First-principles data

## aqueous-phase reaction Si(CH2OH)(OH)2-OSiH3 + HF breaking the Si-O bond (cluster model of a low-k film or silane monolayer), 3 added explicit waters, c(etchant) = 1 mol/L, along the associative path
B3LYP-D4/C-PCM results
remark: this method missed its lab check
Gibbs energy rise at 25 °C (between the two points that set ωB97M-V's barrier): 55.6 kJ/mol